r2SCAN+rVV10 run on Cl-adsorbed W(110) (θ = 7.1 Cl/nm², initially adsorbate-free surface), lateral cell area of 0.85 nm² (remark: from a provisional projection) finished: mean ICOHP of the intact W–W back bonds before modification, for surface W bonded to 1 Cl of the added atoms = -2.60 eV, post-modification mean ICOHP of surviving W-W back bonds at surface W bonded to 1 added Cl = -2.53 eV